hexagonal WReB4 (P-6m2, #187), plane: (0 0 1), along: 1 0 0 by DFT (r2SCAN) -> ideal shear strength of the (001) planes along a 41.8 GPa, shear strain at the peak stress 20 %
tetragonal ScTa2Os5B2 (P4/mbm, #127), plane: (0 0 1), along: 1 0 0 by DFT (r2SCAN) -> ideal shear strength of the (001) planes along a 27.4 GPa, shear strain at the peak stress 22 %
hexagonal ordered Hf0.5Ti0.5B2 (P6/mmm, #191), plane: (0 0 1), along: 1 0 0 by DFT (r2SCAN) -> ideal shear strength of the (001) planes along a 44.3 GPa, shear strain at the peak stress 28 %
rhombohedral Co2O3 (R-3c, #167), plane: (0 0 1), along: 1 0 0 by DFT (r2SCAN) -> ideal shear strength of the (001) planes along a 34.4 GPa, shear strain at the peak stress 22 %